Simulation summary

Crystal  Case  Functional  Remark  Result
freestanding Hf0.5Zr0.5O2 membrane with (-111) faces and 6 cation layers, derived from the monoclinic P21/c polymorph  alternating Hf and Zr planes, bare slab, 2 Dy replacing Hf plus 1 O vacancy per 44 Å² in-plane cell, dopants in the topmost cation layer  LDA on r²SCAN+rVV10 geometries  not checked against measurements  Dy incorporation energy per Dy (bixbyite Dy2O3 in, monoclinic HfO2 out) -0.392 eV per Dy; change in vacuum-level discontinuity on dopant incorporation (surface near the dopants minus remote surface) -1.04 eV
a free-standing (001) film of 6 cation layers cut from monoclinic (P21/c) ZrO2  2×1 cell, bare, doped with 2 Dy for Zr and 1 O vacancy per 54 Å² cell, dopants in the second cation layer  PBEsol on r²SCAN+rVV10 geometries  not checked against measurements; includes a lasting rearrangement of the host  Dy incorporation energy per Dy (bixbyite Dy2O3 in, monoclinic ZrO2 out) -0.097 eV per Dy; change in vacuum-level discontinuity on dopant incorporation (surface near the dopants minus remote surface) -0.50 eV